crystal, case, theory, remark, "overall activation energy with desorption included, taken as the largest climb from any state to a later one [eV]"
amorphous HfO2 with 6.7 F per nm², "ligand transfer F* + Al(CH3)3 → CH3* + AlF(CH3)2, which hands CH3 to a top Hf atom (originally bonded to 5 F and 1 O), 1.19 nm² cell", rev-vdW-DF2//r²SCAN+rVV10, "r2SCAN+rVV10 missed its lab check on barriers; a higher saddle may lie on the way; a lower path may exist; a more strongly bound state lies off this path; one patch of a glass that a learned potential made; the surface is metastable, as it has a lower form", 1.37
HfF4(100), "ligand transfer F* + SiCl(CH3)3 → Cl* + SiF(CH3)3, which hands Cl to a top Hf atom (originally bonded to 6 F), 1.52 nm² cell", rev-vdW-DF2//r²SCAN+rVV10, r2SCAN+rVV10 missed its lab check on barriers; a more strongly bound state lies off this path, 0.95
Ge(111) whose top-layer Ge atoms each carry one H, "etch step (*Ge)GeH2(OH) + H(g) → *Ge• + GeH3(OH)(g) (H• breaking the last Ge-Ge back bond), surface area of 1.25 nm² per cell", HSE06-D3(BJ)//r²SCAN+rVV10 with a CCSD(T) cluster correction, this method missed its lab check on barriers; no saddle was found; semilocal DFT tends to lower or remove radicals' barriers, 0.30